crystal	symmetry	system	functional	remark	result
gallium zinc oxide (amorphous, 1 Ga per 2 Zn)	-	O atom (neighbours Zn at 1.85 Å (which has 3 O), Ga at 1.87 Å (4 O), Ga at 1.91 Å (4 O); 1.99 Å from the defect) at an O vacancy (charge +2; the missing O was bonded to 1 Ga and 2 Zn; nearest metals Zn at 1.8 Å, Ga at 1.9 Å, Zn at 2.2 Å, Ga at 3.1 Å and Zn at 3.4 Å)	r2SCAN meta-GGA	not checked against measurements; a learned potential made the glass; includes a lasting rearrangement of the glass; without the cell's charged background, about 0.2 eV higher per unit of positive charge; with the core hole its sign may differ	initial-state O 1s binding-energy shift (relative to its element's mean in the defect-free film) 0.49 eV; initial-state O 1s binding-energy shift (relative to the same atom without the defect) 1.06 eV
O abstraction from HCHO* to give CH2* and O* on Mo(110) bearing 1.7 PhEt per nm²	-	1.75 nm² cell, PhEt: ethylbenzene	harmonic transition-state theory on r2SCAN+rVV10//rev-vdW-DF2	the same calculation in rev-vdW-DF2 missed its lab check on clean surfaces' barriers; the search may have missed a lower arrangement of the layer; any barrier to entering the layer is left out	log10 of the reaction probability per collision from the gas (300 °C, if the layer doesn't block it) 0.0
amorphous In-Ga oxide (In:Ga = 2:1)	-	In atom (bonded to 5 O at 2.01 to 2.63 Å), defect-free, quenched sample 8	r2SCAN meta-GGA	such values missed their lab check, which had only other elements; a learned potential made the glass	quadrupole coupling C_Q of ¹¹⁵In -340 MHz; field-gradient asymmetry η 0.54
Si-site Al substitution at the coincidence interface joining Pnma NiSi(010) to two-layer graphene	-	1 solute per 1.13 nm², 4:21 surface-cell coincidence, twist 12.6°, graphene strain 2.4% and 1%	rev-vdW-DF2	the same calculation in r2SCAN missed its lab check; an idealized interface, with no sites tried inside the graphene	Rice-Wang change in the work of separation per solute atom (negative if embrittling) (solute on the NiSi fracture surface) -0.01 eV
a single Ni adatom on Al(110)	-	-	transition-state theory on PBEsol with r2SCAN+rVV10's prefactor	the same calculation in r2SCAN+rVV10 missed its lab check on barriers; the adatom is metastable, as it's lower once it enters or rearranges the surface	rate per path of hopping in the second easiest direction (25 °C) 8.9e-13 s⁻¹; rate per path of hopping in the second easiest direction (100 °C) 7.8e-08 s⁻¹; rate per path of hopping in the second easiest direction (250 °C) 0.033 s⁻¹; rate per path of hopping in the second easiest direction (400 °C) 44 s⁻¹
one Sc atom on free-standing graphene with a divacancy whose 4 rim atoms are replaced by N and O in turn	-	-	rev-vdW-DF2 on r2SCAN+rVV10 geometries	the same calculation in r2SCAN+rVV10 missed its lab check	binding energy (at its deepest site, against the free atom, positive if bound) 5.14 eV; energy relative to the free atom (at the transition state for passing through) -4.49 eV; energy relative to an adatom on the pristine sheet (at its deepest site) -3.59 eV; energy relative to an adatom on the pristine sheet (at the transition state for passing through) -2.94 eV
alpha-quartz SiO2	-	Hf-vacancy pair (Hf_{Si}–V_{O}), charge +2, atom: O with 3 Si at 1.77 to 1.84 Å, 1.8 Å from the defect	r2SCAN meta-GGA	-	Bader charge of O (ground state) -1.65 e; change in the Bader charge of O (from the perfect crystal) -0.03 e
monoclinic ZrO2	P21/c	La on Zr's site next to N on O's site, charge -1, spin 1/2, on the O site with 4 Zr at a mean 2.21 Å, about C1 symmetry, nucleus: N with 3 Zr at 2.19 to 2.28 Å and 1 La at 2.44 Å, part of the defect and with the most spin	DD-PBE0 on HSE06 geometries	this charge is never the stable one	isotropic ¹⁴N hyperfine coupling a 17.3 MHz; axial ¹⁴N hyperfine coupling b (A∥ = a + 2b) 36.4 MHz; quadrupole coupling eQVzz/h of ¹⁴N 5.71 MHz; net spin on the atom (in its Voronoi cell) 0.810 electrons
OH⁻-mediated Sc–O bond cleavage in the Sc(OH)2(H2O)-OSi(OH)3 cluster model of scandium silicate in aqueous solution	-	microsolvated by 3 additional H2O, c(etchant) = 1 mol/L, bond hydrolysis	ωB97M-V/C-PCM//B3LYP-D4	this method missed its lab check; the metal has fewer neighbors than in many solids, so may react far more easily than its film; the metal may hold too few waters; ωB97M-V's barriers on metals are below measured ones; forms with a further bridge, which can be much lower, were left out	Gibbs energy barrier at 25 °C (largest rise from the reactants or any minimum reached first) 47.3 kJ/mol; log10 of the Eyring rate per bond in s⁻¹ (25 °C, 1 mol/L of etchant) 4.5
amorphous In-Ga-Zn-O (In:Ga:Zn = 1:1:2)	-	O atom (bonded to 1 Ga and 3 Zn; 3.69 Å from the defect) at an O vacancy holding two H (charge 0; as two H on metals; the missing O was bonded to 1 Ga and 2 Zn; nearest metals Ga at 1.9 Å, Zn at 1.9 Å, Zn at 2.1 Å, Zn at 3.1 Å and Ga at 3.3 Å)	LAK on r2SCAN geometries	such values missed their lab check; a learned potential made the glass	quadrupole coupling C_Q of ¹⁷O 1.83 MHz
Ir interstitial in a-GeO2	-	defect charge +1, EF at mid-gap, mean over cells (lowest-energy site in each)	DD-PBE0 on r2SCAN geometries	not checked against measurements; a learned potential made the glass	solution energy (against a free Ir atom) -3.87 eV
amorphous In-Ga-Zn-O (In:Ga:Zn = 2:1:2)	-	O atom (bonded to 3 In and 1 Zn; 3.03 Å from the defect) at interstitial H (charge -1; as a hydroxyl; nearest metals Zn at 2.6 Å, Zn at 2.7 Å, In at 2.7 Å, Ga at 3.0 Å and Zn at 3.2 Å)	HSE06 on r2SCAN geometries	such values missed their lab check; a learned potential made the glass; it may ionize in a larger cell; metals trap two of the electrons, and in HSE06 such forms are almost never as stable as charge +1; includes a lasting rearrangement of the glass	quadrupole coupling C_Q of ¹⁷O 4.64 MHz
iPr-amd ligand loss from adsorbed Al(iPr-amd)(C2H5)2, giving Al(C2H5)2* + iPr-amd* on Al-terminated Ni2Al3(10-11)	-	iPr-amd: N,N'-diisopropylacetamidinate	rev-vdW-DF2	this method puts whole depositions too far uphill	reaction energy (each species adsorbed separately) -0.43 eV
amorphous In-Ga-Zn-O (In:Ga:Zn = 10:1:1)	-	O atom (bonded to 3 In and 1 Zn; 3.17 Å from the defect) at an O vacancy (charge +2; the missing O was bonded to 2 In and 1 Zn; nearest metals Zn at 1.9 Å, In at 2.2 Å, In at 2.3 Å, In at 3.2 Å and In at 3.5 Å)	LAK on r2SCAN geometries	such values missed their lab check; a learned potential made the glass	quadrupole coupling C_Q of ¹⁷O -3.52 MHz
fourth transition state in the aqueous cleavage of the Hf-N bond of Hf(NH2)3-NHHf(NH2)3 (a cluster model of a nitrogen-rich nitride of Hf) by HF2⁻	-	3 further explicit waters, etchant at 1 mol/L, a path on which the metal first binds the new group; at this point: H transfer	B3LYP-D4/C-PCM	-	Hf-N distance (bond to the leaving group) 2.445 Å; magnitude of the imaginary frequency 852 cm-1
hydrogenated amorphous silicon, with 10% H (modelled as H12Si108)	-	one Kr atom, at one cell's lowest site, centred 2.16 Å from the nearest atom of the undisturbed glass, closest contact Kr to H 2.54 Å	r2SCAN on r2SCAN+rVV10 geometries	not checked against measurements; a learned potential made the glass	solution energy (from the free gas, negative if bound) 0.59 eV